Al1 Be3 Pd2 Rh2 in P4/mmm, no. 123; isotropic Eliashberg theory in PBEsol; superconducting temperature by isotropic Eliashberg theory 0.0 K
SrZn2As2 in P-3m1; r²SCAN; static dielectric constant 18.2
Ir1 La1 Si2 in Cmcm, no. 63; isotropic Eliashberg theory in r2SCAN; superconducting temperature by isotropic Eliashberg theory 3.2 K [experiment: superconducting temperature = 2.03 K (oC16 (CeNiSi2 type))]
Ga3Si5P2 in R3m; r²SCAN; formation energy -0.18 eV/atom
CaIrO3-type NaZnF3, temperature: 300; Boltzmann equation in PET-MAD (on a structure that the potential relaxed and DFT didn't); free path beyond which half of the heat is carried at 300 K by the Boltzmann equation in a learned potential 4.9 nm
Br1 F1 Nb1 O1 in Imm2, no. 44; HSE06; calculated band gap 1.78 eV
CeRu2Ga2B in P4/mmm; r²SCAN; density 8.42 g/cm³; energy above competing phases -60 meV/atom; cohesive energy 5.40 eV/atom; states at Fermi level 0.38 per eV per atom
SrBO2(ClO2) in Cm; GW (G0W0@r2SCAN); calculated band gap 6.34 eV
H4 Li2 Mg1 in Fd-3m, no. 227; HSE06; volume 9.4 Å³/atom
Ni2 O6 Sc1 Y1 in R3, no. 146; HSE06; calculated least direct gap 2.56 eV; density 5.47 g/cm³
TiSb2O6 in P3; r2SCAN+rVV10, averaged at 300 K; mean hole mass 0.76 mₑ
Ba1 Cs1 P1 in F-43m, no. 216; r2SCAN+rVV10; volume 40.9 Å³/atom
Au1 Rh1 Th1 in P4/nmm, no. 129; r²SCAN; magnetic moment 0.00 μB/atom
Al1 Ca1 N3 Si1 in Cm, no. 8; r²SCAN; volume 11.7 Å³/atom
Ge1 Nb1 S2 in P6_3/mmc, no. 194; PBE; density 4.82 g/cm³; energy above competing phases 103 meV/atom; cohesive energy 4.96 eV/atom; states at Fermi level 0.36 per eV per atom
Li2GeMoO6 in R3; r²SCAN; calculated least direct gap 2.77 eV